DFT results

When ordered Mg0.5Cd0.25Zn0.25O in P4mm (uniaxial strain ε = -0.8% along [110]) is calculated with PBEsol, the calculated band gap is 0.56 eV. When cubic SrTiO3 in Pm-3m is calculated with PBEsol0, the calculated direct band gap is 4.314 eV. Experimentally, it has a smallest direct gap of 3.75 eV (cubic perovskite). We ran MACE-MPA-0 (machine-learned potential) on ordered PbZr0.5Hf0.5O3 in Pmm2 (under biaxial strain of -1% in the (001) plane) and found that its atomic volume is 14.8 Å³ per atom. We ran r2SCAN on Nb1 W1 in Cmmm (uniaxial strain ∥ [010]: +1.5%, transverse dimensions constant) and found that its density of electronic states g(E) within roughly 0.2 eV on either side of the Fermi level is 0.668 states/eV per atom, its Fermi-surface average of vF is 7.086 10⁵ m/s, its strain-induced change in total energy is 3.486 meV per atom and its stress along the uniaxial loading direction (positive for tension) is 4.205 GPa. When ordered In0.75Ga0.25N in P-43m is calculated with B3LYP, the calculated direct band gap is 1.247 eV. We ran r2SCAN on Ni1 Ru1 in P4/mmm and found that its c13 is 221.8 GPa, its c33 is 354.3 GPa, its c44 is 189.8 GPa, its Hill-averaged Poisson ratio is 0.305, its longitudinal wave velocity of the polycrystalline aggregate is 6.334 km s⁻¹ and its polycrystalline shear wave velocity is 3.354 km s⁻¹. When ordered In0.25Ga0.75Te in P3m1 is calculated with r2SCAN+D3(BJ), the calculated band gap is 0.68 eV. When Co3 Ni5 Si8 in Pm (uniaxial strain ε = +2% along [001]) is calculated with GFN1-xTB (tight binding), the strain-induced change in total energy is 1.728 meV per atom and the stress along the uniaxial loading direction (positive for tension) is 2.110 GPa. We ran r2SCAN+rVV10 on Cd1 Te1 in P63/mmc and found that its density of electronic states g(E) within roughly 0.2 eV on either side of the Fermi level is 0.151 states/eV per atom and its Fermi-surface average of vF is 4.619 10⁵ m/s. When C2 Ta1 V1 in P-6 is calculated with PBE (remark: doubtful: the average over energy may be far from the value at the Fermi level itself, and can even change the other way), the density of electronic states g(E) within roughly 0.4 eV on either side of the Fermi level is 0.480 states/eV per atom. When As6 Au1 Ga3 In2 in P3m1 is calculated with LDA, the density of electronic states g(E) within roughly 0.4 eV on either side of the Fermi level is 0.257 states/eV per atom. We ran PBEsol on Sc1 Se2 Tl1 in R-3m and found that its calculated band gap is 0.32 eV.